Computed values

When a neutral Sc interstitial in ScGaAlN3 (space group Cmc21) (24-atom cell) is calculated with DFT-r2SCAN, the calculated widest gap in the density of states around E_F is 0.971 eV and the calculated energy gap between occupied and unoccupied states is 0.345 eV.